The reaction Zr(CF3COO)3* + F* + CF3COOH(g) → Zr(CF3COO)4* + HF(g) at a top Zr atom (originally bonded to 6 F; already out on the surface, 6.4 Å from its lattice site) on fluorinated (-111) surface of monoclinic ZrO₂ with 18.0 F atoms per nm² (with surface reconstruction, 1.33 nm² surface cell) was studied in r2SCAN+rVV10 (remark: not checked against measurements; crowded by its periodic images; includes a rearrangement of the surface; the surface has many rebuilt forms, and lower ones may exist; the surface is metastable, as it has a lower form), where its reaction energy for uptake of the ligand equals -0.56 eV.

Within PBEsol on HSE06 geometries, a complex of Al replacing Si and Al replacing Si in sinoite (disilicon dinitride oxide) (charge 0, spin 1, about C1 symmetry, nucleus: Si with 1 O at 1.61 Å and 3 N at 1.67 to 1.77 Å, 3.38 Å from the atom with the most spin) is found to have a Voronoi spin population of the atom of -0.004 electrons.

Within PBEsol, the band of the rock of SiH2 bonded to two O (mixed with the skeletal bend at SiH2 bonded to two O; one mode per cell) at the reacting site after the step O-H* + O-SiH2(NHtBu)* → (O)2SiH2* + tBuNH2 (earlier: SiH2(NHtBu)2 binds at O-H and loses NHtBu as tBuNH2) on amorphous InGaZnO₄ with a surface OH density of 6.9 nm⁻² (cell area 1.2 nm²) (remark: not checked against measurements; one small patch, and a learned potential made the glass; the product may have lower forms) is found to have an IR intensity per cell from the dynamic dipole normal to the surface of 24 km/mol.

Br-exchanged Ge(111):H (one H per top Ge atom) with 2.4 H per nm² converted to Br (1.25 nm² surface cell) was studied in r2SCAN+rVV10, where its mean Bader charge of added Br bonded to 1 Ge equals -0.48 e and its average Br–Ge bond length of added Br bonded to 1 Ge equals 2.347 Å.